First-principles data

compound & case & functional & remark & solute segregation energy from its most stable site in bulk Mo to the most favourable segregation site (negative for exothermic segregation) [eV] \\
\hline
intergranular Ag in bcc Mo (Σ19 (116)[1-10] symmetric tilt boundary) & GB solute coverage = 1.63 atoms nm⁻² & DFT-r2SCAN & this method missed its lab check & -1.33 \\